DFT results

GaO₃Si in P3̄1m, no. 162, +0.75% shear strain between [1-100] and [0001]
functional: BLYP
electron effective mass: 0.35 electron masses